According to LC-ωPBE-D3(BJ)/SMD//B3LYP-D4, Si–N bond cleavage by aqueous OH⁻ in the silicon nitride cluster model Si(NH<sub>2</sub>)<sub>3</sub>-NHSi(NH<sub>2</sub>)<sub>3</sub> (microsolvated by 3 extra waters, 1 mol/L etchant, associative route) (remark: this method missed its lab check) has a Gibbs energy of the fourth transition state relative to the separated reactants (Si-N breaks and 2 H transfers, 25 °C) of 64.1 kJ/mol and a Gibbs free energy of the product complex relative to the separated reactants at 25 °C of -12.8 kJ/mol. According to r²SCAN-D4/SMD//B3LYP-D4, the aqueous oxidation of the In-P bond of In(OH)2(H2O)-PH2 (a cluster model of InP) by H2O2 with H3O⁺ (3 further explicit waters, etchant at 1 mol/L, its parts already together, multistep oxidation) (remark: this method missed its lab check; includes the metal's uptake of water; the metal may hold too few waters) has a TS4 Gibbs energy ΔG referenced to the separate reactants at 25 °C (In–P bond rupture) of -332.2 kJ/mol and a Gibbs free energy of the product complex relative to the separated reactants at 25 °C of -375.1 kJ/mol. According to PBE0-D3(BJ)/SMD//B3LYP-D4, the aqueous cleavage of the Si-N bond of Si(OH)3-NHSiH3 (a cluster model of silicon nitride) by HO2⁻ (keeping its O-O bond) (microsolvated by 3 extra waters, 1 mol/L etchant, associative route) (remark: this method missed its lab check; in ωB97M-V/SMD it lies below a neighboring minimum, so is no barrier from that side) has a TS4 Gibbs energy ΔG referenced to the separate reactants at 25 °C (Si–N bond rupture) of 20.0 kJ/mol. According to PBE0-D3(BJ)/SMD//B3LYP-D4, the reaction of the silicon oxynitride model cluster Si(NH<sub>2</sub>)<sub>2</sub>(OH)-OSiH<sub>3</sub> with HF and H<sub>3</sub>O⁺ in water to break the Si–O bond (1 M pre-complexed etchant, +3 explicit H2O, associative route) (remark: this method missed its lab check; in ωB97M-V/SMD it lies below a neighboring minimum, so is no barrier from that side) has a Gibbs free energy of the fourth transition state (2 H transfers) relative to the separated reactants at 25 °C of -78.7 kJ/mol and a G(TS5) − G(separated reactants) for H transfer at 25 °C of -78.7 kJ/mol.